DFT results

rev-vdW-DF2 run on α-cristobalite SiO2(101) with 4.9 single silanols per nm², band of the skeletal bend at C bonded to three C and Ru (the 3rd highest in wavenumber of 4 such; 2 modes per cell) at the reacting site after the step O-H* + Ru(EtCp)(dmpd) → O-Ru(dmpd)* + EtCpH (dmpd = 2,4-dimethylpentadienyl), 1.6 nm² cell (remark: such values missed their lab check in r2SCAN+rVV10; the product may have lower forms) finished: intensity-weighted ⟨ν̃_harm⟩ = 530 cm⁻¹